Calculated properties

[HSE12] BeTe₂Zn (010) surface (Pna2₁), 16.5 Å thick film: IP = 5.9 eV
[HSE06 hybrid DFT] Li₂O (lithia), (311)-oriented slab, ~14 Å thick, outermost Li replaced by Na: IP = 3.5 eV
[r2SCAN meta-GGA] Ge2SSe, neutral Se vacancy in a sheet, 32-atom cell: IP = 4.6 eV
[HSE06 hybrid DFT] FrLuS₂, (112̄0)-oriented slab, ca. 8 Å thick, in the ordered crystal's own setting, outermost Fr sites occupied by K: IP = 5.1 eV
[HSE06 hybrid DFT] Au₂I₄RbTl (010) surface (I222), 8.5 Å thick film: IP = 6.3 eV
[DFT-LDA] VSe₂ (vanadium(IV) selenide) (Cmce), atomically thin sheet, thickness 1 layer: IP = 5.7 eV
[r2SCAN+rVV10] ZrTiS2Se2 (P2/m), sheet, 1 layer: IP = 5.8 eV
[HISS+SOC] Ca₂RaSb₂ (101̄1) surface (P3̄m1), 11.9 Å thick film: IP = 3.8 eV
[HSEsol] GaBr₂ (gallium(II) bromide), (001)-oriented slab, approximately 10 Å thick: IP = 7.3 eV
[DFT-LDA] Br₆CoCs₂Sc (101̄0) surface (P3̄m1), 19.7 Å thick film: IP = 3.2 eV
[BEEF-vdW] KNaMoO2F4 (P4/nmm), (100) surface, 9.0 Å film: IP = 7.0 eV
[HSE06 hybrid DFT] Bi₂NiO₆ (001) surface (P4₂/mnm), 4.9 Å thick film: IP = 5.7 eV
[TASK] AsIn₃P₂ (100) surface (Pmn2₁), 4.2 Å thick film: IP = 5.5 eV
[r2SCAN meta-GGA] InNa₅O₄ (010) surface (Pmmn), 15.2 Å thick film: IP = 3.8 eV
[r2SCAN meta-GGA] PbZrF₆ (lead hexafluorozirconate), (110)-oriented slab, ~9 Å thick, outermost F replaced by Br: IP = 7.5 eV
[HSE06 hybrid DFT] PbSn4Se5 (C2/m), (100) surface, 6.1 Å film (remark: doubtful: the cells may differ in a second way, such as a distortion that only some of them made, so their differences needn't come from the stated change): IP = 5.1 eV
[r2SCAN+D3(BJ)-ATM] BrLiO₂Po (001) surface (P2₁/m), 14.3 Å thick film: IP = 6.0 eV
[vdW-DF] BaV2F12 (P1), sheet, 2 layers: IP = 10.0 eV
[HSE06 hybrid DFT] AlP₃ (0001) surface (R3̄m), 9.1 Å thick film: IP = 6.1 eV
[r2SCAN meta-GGA] M'-ytterbium orthotantalate (010) surface, 16.0 Å thick film (remark: 4f levels left out): IP = 8.1 eV
[HSE12] In₂O₅Sn (001) surface (Cmcm), 10.5 Å thick film: IP = 8.0 eV
[r2SCAN+rVV10] Al₄As₄GaSb (100) surface (I4̄m2), 6.1 Å thick film: IP = 5.1 eV
[MS0] BaCdOPo (112̄0) surface (P6₃mc), 11.1 Å thick film: IP = 4.5 eV
[mTASK] CaTiN2 (Pmmn), (100) surface, 3.6 Å film: IP = 2.9 eV